Calculated properties

Compound, System, Theory, Remark, Apparent carrier concentration from the magnitude of the mean Hall coefficient at 295 K [×10²² cm⁻³], Hall-effect mobility at 295 K per nm of carrier mean free path [cm²/Vs]
BaNiO3-type barium titanium trisulfide, r2SCAN-relaxed structure, LAK + Boltzmann transport with a constant mean free path, "the same calculation in r2SCAN missed its lab check; its Fermi surface is small, so slight doping could change this greatly; it has a gap, or nearly one, in some functional, so may be no metal; may not be converged", 0.0239, 2.77